AlHfScZn (P4mm, tetragonal) | r²SCAN | resistivity–mean free path product along the worst axis 43.5 ×10⁻¹⁶ Ω m² | current spin polarization -11 %
Ag3Ba2Pt (Fmmm, orthorhombic) | r²SCAN | mean ε2 over 800–2500 nm (interband only, no Drude term) 14
Ga2In3 (P4/mbm, tetragonal) | r²SCAN | bare Drude plasma energy 7.91 eV | minimum unscreened plasma energy over polarizations 7.46 eV | first (lowest) plasmon energy 11.87 eV | localized surface plasmon resonance quality factor −ε_1/ε_2 at 633 nm 2.2 | solar absorptivity of the opaque material 11 % | daylight transmittance of a 10 nm film 13 %
AgSiSr2 (P2_1/m, monoclinic) | r²SCAN | average Bader volume of Sr 22.6 Å^3 | average Bader volume of Ag 35.9 Å^3 | average Bader volume of Si 39.4 Å^3
RbTl2UCl6 (R3) | r2SCAN+U | convex hull distance ΔE_hull 42 meV/atom | calculated density 4.30 g/cm3
GeRh2Zr2 (C2/c, monoclinic) | r²SCAN | main component V_zz of the EFG tensor at Zr -5.14 ×10²¹ V/m² | quadrupole asymmetry parameter for zirconium 0.91 | magnitude of the Zr quadrupole coupling constant 21.9 MHz | highest Zr NQR frequency 5.87 MHz | main component V_zz of the EFG tensor at Rh 9.84 ×10²¹ V/m² | quadrupole asymmetry parameter for rhodium 0.88
MnTe3Zr (P2_1/m, monoclinic) | r2SCAN+rVV10 | heat of formation -0.78 eV per atom
CMg2Y6 (C2/m, monoclinic) | r²SCAN | ε_1 at 633 nm -0.67 | imaginary part of the relative permittivity at 633 nm 13
Hf5NiSb3 (P6_3/mcm, hexagonal) | r²SCAN | optical reflectivity R at 450 nm 46 % | optical reflectivity R at 550 nm 52 % | optical reflectivity R at 633 nm 52 % | optical reflectivity R at 650 nm 51 %
S2Ta (R-3m, rhombohedral) | r2SCAN+rVV10 | compression modulus 48 GPa
AuCrSe2 (R-3m) | r²SCAN | largest sphere-integrated spin magnetic moment 2.89 Bohr magnetons
CuF6Fe (Fm-3m, cubic) | r2SCAN+U | calculated smallest direct gap 1.91 eV
Ti3Si (I4/mmm) | r²SCAN | compression modulus 138 GPa
Cu5Si (P-62m, hexagonal) | r²SCAN | smallest copper–copper separation d_min 2.49 Å | nearest-neighbour bond length d(Cu–Si) 2.51 Å
K2Se6Y2Zr (C2/m, monoclinic) | r2SCAN+rVV10 | B/G ratio 1.54 | longitudinal elastic wave velocity (v_l) 3.93 km/s | shear wave velocity 2.32 km/s | Debye-averaged speed of sound 2.57 km/s | θ_D 247 K | minimum lattice contribution to the thermal conductivity 0.50 W/(m K)
BCIrTh (P4/nmm, tetragonal) | r²SCAN | ε″ (interband, 3 eV) 12 | ε″ (interband, 5 eV) 7.1
CrTiVW (F-43m, cubic) | r²SCAN | elastic modulus c11 317 GPa | elastic modulus c12 119 GPa | elastic modulus c44 58.2 GPa
AgGe2Y (P4/mmm, tetragonal) | r²SCAN | main component V_zz of the EFG tensor at Y -0.55 ×10²¹ V/m² | quadrupole asymmetry parameter for yttrium 0.00 | main component V_zz of the EFG tensor at Ag -0.47 ×10²¹ V/m² | quadrupole asymmetry parameter for silver 0.00 | main component V_zz of the EFG tensor at Ge 14.5 ×10²¹ V/m² | quadrupole asymmetry parameter for germanium 0.58
CeGe2O6 (C2/c) | r²SCAN | valence-band hole effective mass at an angle of 2° to c 7.6 m₀ | effective hole mass parallel to b 8.9 m₀ | hole effective mass at 2° from the normal to the bc plane 34 m₀
Ag2F8NiSn (P2/m, monoclinic) | r2SCAN+U | atomic volume 14.9 Å^3/atom
InO24P6Ta3 (Pc, monoclinic) | HSE | calculated band gap E_g 5.47 eV
B3H12Th (Fm-3c, cubic) | r²SCAN | ⟨q_Bader⟩(Th) 2.28 e | ⟨q_Bader⟩(B) 1.76 e | ⟨q_Bader⟩(H) -0.63 e
Ag2Ca8Mg (Immm, orthorhombic) | r²SCAN | nearest-neighbour bond length d(Ca–Ag) 3.06 Å | nearest-neighbour bond length d(Ca–Mg) 3.38 Å
BiSbSn4Te2 (P2/m, monoclinic) | r2SCAN+rVV10 | centroid of the occupied Bi 6p PDOS (E_F = 0) -2.75 eV | 5s-projected electron count per Sb site in the occupied bands 1.6 | centroid of the occupied Sb 5s PDOS (E_F = 0) -9.21 eV | 5p-projected electron count per Sb site in the occupied bands 3.4 | centroid of the occupied Sb 5p PDOS (E_F = 0) -2.85 eV | 5s-projected electron count per Te site in the occupied bands 1.8